Computed values

BaNiSi in Cmce, no. 64, (001) slab, d_slab = 3.8 Å by r2SCAN -> electron affinity 3.80 eV
TaAsO5 in P4/n, no. 85, (100) slab, d_slab = 16.6 Å by OFR2 -> electron affinity 4.81 eV
CaGeO3 perovskite in Pnma, (100) surface, 10.6 Å film by r²SCAN+rVV10 -> electron affinity 4.25 eV
ZrSnTe4 in Imma, no. 74, (110) slab, d_slab = 8.4 Å by PBEsol -> electron affinity 5.22 eV
ordered InTe0.5S0.5, 2D sheet by sX-LDA (remark: doubtful) -> electron affinity 4.92 eV
Sn3Se3S in P21/m, sheet, 1 layer by HISS -> electron affinity 4.43 eV
K2AgAuS2 in C2/m, (010) surface, 12.6 Å film by r2SCAN -> electron affinity 2.29 eV
CaO3, thin film exposing the (010) face, film thickness ~9 Å by HSE06 -> electron affinity 1.44 eV
ordered HgSe0.2Te0.8 in I-4, no. 82, (100) slab, d_slab = 5.1 Å by HSE06 -> electron affinity 3.24 eV
Na2LiPSe4 in I-4, (100) surface, 14.2 Å film by PBEsol -> electron affinity 4.04 eV
CaSnS2 in P4/nmm, no. 129, (001) slab, d_slab = 11.4 Å by HSE06 -> electron affinity 3.05 eV
SnS in P4/nmm, no. 129, (001) slab, d_slab = 11.8 Å by LDA -> electron affinity 3.68 eV [experiment: SnS (Pnma): electron affinity 3.65 eV (single crystal, 300 K, XPS and IPES)]
BaSiF6 in R-3m, no. 166, (11-20) slab, d_slab = 10.8 Å by HSEsol+SOC -> electron affinity 1.12 eV
InGa2Te3 in Cm, sheet, 2 layers by HSEsol+SOC -> electron affinity 3.55 eV
AgHS in Aem2, no. 39, 2D sheet, 1-layer-thick film by r²SCAN+rVV10 -> electron affinity 3.34 eV
In4GaAsSb4 in I-4m2, no. 119, (100) slab, d_slab = 9.0 Å by HSE06 -> electron affinity 3.75 eV
Ag2CdGeSeTe3 in Cm, no. 8, (010) slab, d_slab = 8.8 Å by HSE06 -> electron affinity 4.32 eV
BeTl2SiTe4 in I-42m, no. 121, (100) slab, d_slab = 4.2 Å by MS0 -> electron affinity 4.71 eV
HfS2 in R-3m, no. 166, 2D sheet, 1-layer-thick film by LDA -> electron affinity 5.41 eV
Rb2K2OBr2 in I4/mmm, (001) surface, 8.6 Å film by r²SCAN+D4 -> electron affinity 0.84 eV
CdSiN2 in I-42d, no. 122, (110) slab, d_slab = 13.5 Å by HSE06 -> electron affinity 3.52 eV
KBaSb in F-43m, no. 216, (110) slab, d_slab = 14.4 Å by HSE06 -> electron affinity 2.06 eV
SrRhF6 in R-3m, no. 166, (11-20) slab, d_slab = 10.8 Å by HSE06 -> electron affinity 7.87 eV
Mg2HgZnS4 in P3m1, no. 156, (11-20) slab, d_slab = 4.0 Å by r2SCAN -> electron affinity 3.50 eV
Ta2WMoO11 in R3m, no. 160, 2D sheet, 1-layer-thick film by HLE17 (remark: doubtful) -> electron affinity 7.94 eV
Hf4PtS10 in C2/m, sheet, 2 layers by HSE06+D3(BJ) -> electron affinity 4.82 eV
ordered SrS0.8Se0.2 in C2/m, no. 12, (100) slab, d_slab = 18.4 Å by HSEsol -> electron affinity 2.32 eV
Ag2B2SSe3 in C2, no. 5, (100) slab, d_slab = 4.5 Å by PBEsol -> electron affinity 4.46 eV
CsAuSe3 in C2/c, no. 15, (001) slab, d_slab = 10.6 Å by PBEsol -> electron affinity 3.49 eV
ZrS2I2, substitutional Te on the S site (Te_S) (site 2 of 2) in a sheet, 1/12 substitution by HISS -> electron affinity 4.32 eV
beta-SrHN, (010) slab, d_slab = 7.8 Å by HSE06 -> electron affinity 1.39 eV
MgPb4S2Se3 in R3m, no. 160, (11-20) slab, d_slab = 4.2 Å by HSE06 (remark: doubtful: the cells may differ in a second way, such as a distortion that only some of them made, so their differences needn't come from the stated change) -> electron affinity 2.76 eV